Computed values

We ran HSE on N at the O site near the GaN(0001) interface with Al₂O₃ on top (1.8 Å into amorphous Al₂O₃ from interface 2 (N face, (0001̄), of GaN), site bonded to 3 Al) (remark: one site in one model; a metastable level; this method missed its lab check) and found that its E(+1/0) − E_V, with E_V of GaN is 0.54 eV, its depth of the (+1/0) level below the GaN conduction band minimum is 2.67 eV, its E(+1/0) − E_V, with E_V of amorphous Al₂O₃ is 1.80 eV and its E_C − E_t (+1/0, a-Al₂O₃) is 3.64 eV.